compound & space group & case & theory & remark & result \\
\hline
wurtzite GaN & P63mc & Mn on Ga's site next to a vacancy of N, charge +3, spin 2, about Cs symmetry, nucleus: Ga with 4 N at 1.92 to 1.95 Å, 3.26 Å from the atom with the most spin, mean of 2 alike & DFT-HSE06 & - & ⁶⁹Ga quadrupole coupling constant -9.62 MHz; η$_Q$ 0.55; local spin population from Voronoi analysis 0.013 electrons; s-projected spin magnetization within the atom's PAW sphere 0.004 electrons; local p-channel spin population (PAW-sphere projection) 0.007 electrons; N$_d$↑ − N$_d$↓ in the atom's PAW sphere 0.003 electrons \\
monoclinic Ga$_2$O$_3$ & - & Ca$_{Ga}$–Ga$_{i}$ complex, charge +1, spin 1/2, on the Ga site with 6 O at a mean 2.00 Å, about C1 symmetry, nucleus: Ga with 4 O at 1.86 to 1.93 Å and 1 Ga at 2.47 Å, part of the defect, 2.47 Å from the atom with the most spin & PBEsol on HSE06 geometries & this charge is never the stable one & ⁶⁹Ga quadrupole coupling constant 21.1 MHz; local spin population from Voronoi analysis 0.144 electrons \\